Computed values

- α-CsPbI3 (Pm-3m): PBEsol lattice constant a 6.260 Å, density 4.879 g/cm³, mean distance to the nearest neighbour 3.389 Å; vs measured: a = 6.289 Å (cubic perovskite)
- monoclinic In3Cu5O4 (Cm): PBEsol lattice constant a 5.908 Å, lattice constant b 6.165 Å, lattice constant c 10.24 Å, density 6.467 g/cm³, mean distance to the nearest neighbour 1.916 Å, β of the conventional cell 90.65 °
- cubic Laves phase lanthanum dialuminide: r2SCAN lattice constant a 8.125 Å, density 4.777 g/cm³, mean distance to the nearest neighbour 3.038 Å; vs measured: a = 8.18 Å (C15 (Cu2Mg type), diffraction), density = 4.74 g/cm³ (X-ray density)
- rhombohedral ordered SnSi1.5Ge1.5C (R3m): PBEsol lattice constant a 3.741 Å, lattice constant c 47.08 Å, density 4.922 g/cm³, mean distance to the nearest neighbour 2.199 Å, shortest distance from Sn to its first shell of neighbours 2.170 Å, longest distance from Sn to its first shell of neighbours 2.271 Å
- hexagonal ZrRuBi (P-62m), pressure: 2 GPa: PBEsol lattice constant a 6.883 Å, lattice constant c 4.263 Å, density 11.43 g/cm³, mean distance to the nearest neighbour 2.771 Å, shortest distance from Ru to its first shell of neighbours 2.677 Å, longest distance from Ru to its first shell of neighbours 3.341 Å
- trigonal MgCd5S3Se3 (P3m1): PBE lattice constant a 4.270 Å, lattice constant c 20.84 Å, density 4.639 g/cm³, mean distance to the nearest neighbour 2.574 Å, shortest distance from S to its first shell of neighbours 2.465 Å, longest distance from S to its first shell of neighbours 2.593 Å
- monoclinic Ag2MgGeS4 (C2): PBEsol lattice constant a 7.987 Å, lattice constant b 10.90 Å, lattice constant c 5.647 Å, density 4.210 g/cm³, mean distance to the nearest neighbour 2.329 Å
- tetragonal ordered Ba0.5Sr0.5ZrO3 (P4/mmm), pressure: 3 GPa: LDA lattice constant a 4.109 Å, lattice constant c 8.217 Å, density 6.025 g/cm³, mean distance to the nearest neighbour 2.215 Å, shortest distance from Zr to its first shell of neighbours 2.028 Å, longest distance from Zr to its first shell of neighbours 2.081 Å
- monoclinic Sr3GdMn4O12 (Pm): PBE+U lattice constant a 5.466 Å, lattice constant b 7.807 Å, lattice constant c 5.474 Å, β of the conventional cell 90.30 °
- trigonal ordered Cd0.5Zn0.5S0.5Se0.5 (P3m1), -1% biaxial strain parallel to (0001): PBE lattice constant a 4.044 Å, lattice constant c 6.865 Å, density 4.933 g/cm³, mean distance to the nearest neighbour 2.472 Å, shortest distance from Zn to its first shell of neighbours 2.436 Å, longest distance from Zn to its first shell of neighbours 2.472 Å
- FeGa2Te4 (P-42m): PBE lattice constant a 5.975 Å, lattice constant c 6.095 Å, density 5.386 g/cm³, mean distance to the nearest neighbour 2.623 Å, shortest distance from Te to its first shell of neighbours 2.598 Å, longest distance from Te to its first shell of neighbours 2.685 Å
- rhombohedral tungsten(IV) sulfide (R-3m): rev-vdW-DF2 lattice constant a 3.174 Å, lattice constant c 18.29 Å, density 7.742 g/cm³, mean distance to the nearest neighbour 2.431 Å, shortest distance from W to another atom 2.431 Å; vs measured: WS2 (C7, P63/mmc): density = 7.5 g/cm³
- monoclinic GST225 (Cm), uniaxially strained by +1% along [001]: PBE lattice constant a 13.75 Å, lattice constant b 6.117 Å, lattice constant c 9.745 Å, density 5.849 g/cm³, mean distance to the nearest neighbour 2.852 Å, shortest distance from Ge to its first shell of neighbours 2.739 Å; vs measured: unstrained Ge2Sb2Te5 (trigonal, P-3m1): density = 6.441 g/cm³ (X-ray density)
- InBNSb (Cm): PBE+D3(BJ) lattice constant a 4.433 Å, lattice constant b 5.801 Å, lattice constant c 5.997 Å, density 5.974 g/cm³, mean distance to the nearest neighbour 1.791 Å, β of the conventional cell 109.6 °
- tetragonal ordered RbCaAs0.5Sb0.5 (P4mm), +1.5% biaxial strain parallel to (001): PBEsol lattice constant a 5.292 Å, lattice constant c 8.050 Å, density 3.299 g/cm³, mean distance to the nearest neighbour 3.200 Å, shortest distance from Ca to its first shell of neighbours 2.972 Å, longest distance from Ca to its first shell of neighbours 3.125 Å
- orthorhombic Sn6S5Se (Amm2), -1% biaxial strain parallel to (001): rev-vdW-DF2 lattice constant a 12.28 Å, lattice constant b 4.073 Å, lattice constant c 11.63 Å, density 5.434 g/cm³, mean distance to the nearest neighbour 2.638 Å, shortest distance from Sn to its first shell of neighbours 2.613 Å
- Pb2ZrSnO6 (Pmm2): PBEsol lattice constant a 4.126 Å, lattice constant b 5.797 Å, lattice constant c 5.902 Å, density 8.472 g/cm³, mean distance to the nearest neighbour 2.105 Å
- ScAlN2 (P4/mmm): PBE lattice constant a 3.061 Å, lattice constant c 4.348 Å, density 4.075 g/cm³, mean distance to the nearest neighbour 2.164 Å, shortest distance from Al to its first shell of neighbours 2.164 Å, longest distance from Al to its first shell of neighbours 2.174 Å
- NaBiSe2 (R-3m): PBE lattice constant a 4.229 Å, lattice constant c 21.37 Å, density 5.868 g/cm³, mean distance to the nearest neighbour 2.999 Å; vs measured: NaBiSe2 (NaCl type, disordered cations, Fm-3m): density = 6.4 g/cm³ (powder, pycnometer)
- monoclinic Mg2CoNb2O8 (C2/c): PBE+U lattice constant a 19.15 Å, lattice constant b 6.010 Å, lattice constant c 5.183 Å, β of the conventional cell 90.40 °
- orthorhombic NaLaZr2O6 (Imm2): r2SCAN lattice constant a 5.808 Å, lattice constant b 8.095 Å, lattice constant c 5.752 Å, density 5.408 g/cm³, mean distance to the nearest neighbour 2.149 Å
- orthorhombic SnPbSTe (Pmn2_1), -1% biaxial strain parallel to (010): rev-vdW-DF2 lattice constant a 4.288 Å, lattice constant b 12.03 Å, lattice constant c 4.500 Å, density 6.946 g/cm³, mean distance to the nearest neighbour 2.840 Å, shortest distance from Pb to its first shell of neighbours 2.705 Å
- orthorhombic FeGeSi (Ima2), FM spin arrangement: PBEsol lattice constant a 4.795 Å, lattice constant b 5.679 Å, lattice constant c 5.671 Å, density 6.735 g/cm³, mean distance to the nearest neighbour 2.425 Å
- orthorhombic VMoCo2Si2 (Pmn2_1), +1.5% biaxial strain parallel to (001): PBEsol lattice constant a 3.581 Å, lattice constant b 6.065 Å, lattice constant c 6.744 Å, density 7.276 g/cm³, mean distance to the nearest neighbour 2.329 Å, shortest distance from V to its first shell of neighbours 2.527 Å